First-principles data

r2SCAN meta-GGA gives tetragonal Li4Mg5Zn16Se21Cl4 (I-4m2, #119) an average volume per atom of 23.3 A^3/atom.
DFT (PBEsol) predicts that cubic Nb4Pt4In3Ga (P-43m, #215) has an average volume per atom of 19.4 A^3/atom.
r²SCAN+rVV10 predicts that orthorhombic AgSi2P3 (Cmc21, #36) has an average volume per atom of 19.3 A^3/atom.
r2SCAN meta-GGA predicts that ZnScGaO4 (P2/m) has an average volume per atom of 11.3 A^3/atom.
r2SCAN meta-GGA predicts that Ce2Ta4C5 (C2/m) has an average volume per atom of 13.5 A^3/atom.
r2SCAN meta-GGA gives hexagonal Mg9Al (P-6m2, #187) an average volume per atom of 21.7 A^3/atom.
r2SCAN meta-GGA predicts that hexagonal Sc6RuSn2 (P-62m, #189) has an average volume per atom of 22.5 A^3/atom.
r2SCAN meta-GGA predicts that rhombohedral CsSc4GeS4 (R-3m, #166) has an average volume per atom of 21.6 A^3/atom.